Calculated properties

| Crystal | Symmetry | Method | Result |
|---|---|---|---|
| Al5NiZr | P4/mmm | r²SCAN | electric field gradient Vzz at Zr -2.62 ×10²¹ V/m²; Zr quadrupolar asymmetry parameter ηQ 0.00; abs(CQ) for Zr 11.1 MHz; frequency of the uppermost Zr NQR line 3.34 MHz; electric field gradient Vzz at Ni 1.54 ×10²¹ V/m²; Ni quadrupolar asymmetry parameter ηQ 0.00 |
| O9Rh2ScSr4 | P321 | r²SCAN | energy above the ground-state hull 0.0 meV per atom; atomization energy per atom 5.53 eV atom⁻¹; mass density 5.68 g/cm³ |
| Mn3RhS6 | R-3 | r²SCAN | shortest Mn–S bond length 2.40 Å; shortest Rh–S bond length 2.40 Å |
| CrO6V2 | P4_2/mnm | HSE06 | calculated minimum direct energy gap 0.39 eV |
| Al2Bi6Ca5 | Pbam | r2SCAN+rVV10 | electric field gradient Vzz at Al 1.24 ×10²¹ V/m²; Al quadrupolar asymmetry parameter ηQ 0.05; abs(CQ) for Al 4.39 MHz; frequency of the uppermost Al NQR line 1.32 MHz |
| Cu4La3Pt2 | C2/m | r²SCAN | Im ε_inter at ħω = 0.5 eV 53; Im ε_inter at ħω = 0.75 eV 42; Im ε_inter at ħω = 1 eV 36; Im ε_inter at ħω = 1.25 eV 27; Im ε_inter at ħω = 1.5 eV 18; Im ε_inter at ħω = 2 eV 9.8 |
| Na4NiO6Rh | C2 | r2SCAN+U | electric field gradient Vzz at Ni 0.77 ×10²¹ V/m²; Ni quadrupolar asymmetry parameter ηQ 0.95; abs(CQ) for Ni 3.00 MHz; frequency of the uppermost Ni NQR line 1.71 MHz; electric field gradient Vzz at Rh 7.64 ×10²¹ V/m²; Rh quadrupolar asymmetry parameter ηQ 0.15 |
| YOF | P21/c | r²SCAN | stiffness matrix element C46 -5.9 GPa |
| Hf2Mo3Si | P6_3/mmc | r²SCAN | cell volume per atom 17.2 Å^3/atom |
| As2CsNaPd | Cmcm | r2SCAN+rVV10 | density of states effective mass for electrons 2.6 mₑ; NC (300 K) 1.1e+20 cm⁻³; energy separation to the next conduction band 0.00 eV; hole effective mass mh* 0.61 mₑ; mh* (DOS) 1.4 mₑ; valence-band effective DOS at room temperature 4.3e+19 cm⁻³ |
| Sn2SiSe4 | P21/c | r2SCAN+rVV10 | E_form -0.49 eV atom⁻¹ |
| Br4CsTl2 | Cmcm | r2SCAN+rVV10 | occupied Br 4p band center relative to the Fermi level -2.16 eV |